Simulation summary

[PBE] VTiO4 in Cmmm, (100) surface, 13.0 Å slab: density of states within about 0.2 eV of the Fermi level = 0.268 states/eV per atom, spin polarisation near the Fermi level = 99.00 %, largest spin moment on one atom = 0.972 μB
[vdW-DF-cx] Pt4O4SeS3 in P3m1: formation energy = -0.5 eV per atom
[LDA] Y2GeI2 in R-3m, nanosheet, 2-layer-thick film (remark: doubtful: the gap is so narrow that the bands may be crossed or inverted): computed band gap = 0.1 eV
[MACE-MPA-0 (machine-learned potential)] YInTeSe in R3m, (11-20) surface, 8.4 Å slab: surface energy = 0.5 J/m²
[PBE+D3(BJ)] TaWS2Se2 in P-6m2, neutral S vacancy, 24-atom cell: mean outward shift of the defect site's first shell of neighbours = -0.025 Å, largest shift of a host atom = 0.036 Å
[rVV10] ScGe2SbTe5 in P3m1: lattice constant a = 4.283 Å, lattice constant c = 17.29 Å
[PBEsol] B27 TiSi, (100) surface, 6.5 Å slab (remark: doubtful): density of states within about 0.2 eV of the Fermi level = 0.553 states/eV per atom
[PET-MAD-S 1.6 (machine-learned potential)] Mg3InPt4Zn4 in Pmm2: bulk modulus = 116 GPa